When smithsonite (ZnCO₃) is calculated with DFT-PBEsol, the CBM effective mass is 0.67 m_e.